First-principles data

stannite Cu2GeS4Zn, gallium substituting for copper, 1/10 substitution; HSE06; calculated widest DOS gap near the Fermi level EF 1.072 eV; calculated HOMO-LUMO gap 0.000 eV [experimental value: undoped Cu2GeS4Zn (stannite, I-42m): band gap = 2.25 eV (300 K, direct)]
(110) tetragonal Y-Cu compound Y3Cu surface [P4/mmm], 7.3 Å slab; PBEsol; calculated VBM–CBM gap 0.00 eV